Computed values

* short-circuited W(110)/HfO$_2$(100)/W(110) capacitor with a tetragonal (P42/nmc) film, 8 cation planes thick, clamped to the polar phase's lattice, pseudocubic indices, fourfold axis in the plane along the polar phase's long axis, bcc W strained to fit the film, abrupt single-domain model, planes counted from an interface, mean of both sides: r²SCAN+rVV10 (remark: not checked against measurements) mean QTAIM charge of the cations in cation plane 1 2.36 e, mean QTAIM charge of the cations in cation plane 2 2.65 e, mean QTAIM charge of the cations in cation plane 3 2.66 e, mean QTAIM charge of the cations in cation plane 4 2.66 e
* wurtzite GaN (P6$_3$mc, No. 186), H$_\text{i}$–Fe$_\text{Ga}$ center, charge 0, spin 2, about Cs symmetry, nucleus: Ga with 4 N at 1.93 to 1.96 Å, 2.75 Å from the atom with the most spin, mean of 2 alike: r²SCAN on HSE06 geometries nuclear quadrupole coupling constant (NQCC) of gallium-69 -7.29 MHz, net spin within the atom's Voronoi cell 0.001 electrons
* Pt2Mo-type VNi$_2$ (Immm, No. 71), r2SCAN structure, axes a < b < c: PBEsol + Boltzmann transport with a constant relaxation time (remark: the same calculation in r2SCAN missed its lab check on Hall coefficients for a constant mean free path; a component's sign depends on the scattering that is assumed; so anisotropic that a polycrystal's value can lie far from the mean) ordinary R$_H$ at 295 K (H ∥ a, low-field limit, negative if electron-like) 1.56 ×10⁻¹⁰ m³/C, ordinary low-field Hall coefficient R$_H$ for B ∥ b at 295 K (negative for electrons) -0.530 ×10⁻¹⁰ m³/C, low-field ordinary R$_H$ (295 K, H ∥ c) 0.746 ×10⁻¹⁰ m³/C, direction-averaged ordinary low-field Hall coefficient R$_H$ at 295 K (negative for electrons) 0.591 ×10⁻¹⁰ m³/C
* diamond cubic Si, V$_\text{Si}$–Al$_\text{Si}$ center, charge +1, atom: Al with 6 Si at 2.77 to 2.83 Å, part of the defect: r²SCAN ΔSCF (remark: such values missed their lab check, which had only other elements; HSE06 may give another structure; one k-point can split like atoms by about 0.3 eV; less sure, as charge may have moved towards the hole) Al 2p BE shift referenced to the aluminum-on-silicon defect with charge -1 2.06 eV, Al 2p XPS shift due to final-state effects (referenced to aluminum substituting for silicon in the -1 charge state) -0.26 eV